bare Ir(111), ordered monolayer of the carboxylic acid C7H6O2 (R-COOH → RCOO* + ½ H2, R = phenyl), 5.24 molecules per nm², 2 per cell | rev-vdW-DF2 (remark: not checked against measurements) | work function Φ of the uncoated substrate: 5.79 eV